First-principles data

hexagonal Mg₂Tl (P6̄2m, no. 189), r²SCAN geometry by HSE06 → mean Fermi velocity 10.3 ×10⁵ m/s